crystal	symmetry	system	method	remark	energy relative to the Pm order with 46% unlike pairs [meV/atom]
ZnAl2SnN4	P1, triclinic	-	AM05+U	doubtful: it includes the strain energy of another functional's geometry	-3.823
CdHgZn2Te4	Pmm2, orthorhombic	Pm order with 62% unlike pairs	DFT-PBEsol	-	2.103
ScGaAl2N4	Cm, monoclinic	-	DFT-PBEsol	-	-1.176